formula & system & functional & remark & ⁷³Ge Fermi contact hyperfine interaction [MHz] & anisotropic ⁷³Ge hyperfine coupling constant b (A∥ = a + 2b) [MHz] \\
\hline
Ge & In(Ge)-S(Ge) pair, at the measured lattice, charge 0, spin 1/2, about C3v symmetry, nucleus: Ge with 4 Ge at 2.45 to 2.46 Å, 3.92 Å from the atom with the most spin, mean of 6 alike & HSE06 & the cell is far too small for this state; sensitive to the k-mesh; rough, as it's sensitive to the k-mesh; the isotropic part lacks core polarization & -20.2 & -0.54 \\